Calculated properties

* one N atom on free-standing pristine monolayer 1H-MoS2, where it lands: RPBE-D3(0) on r²SCAN+rVV10 geometries magnetic moment from the integrated net spin density 1 μB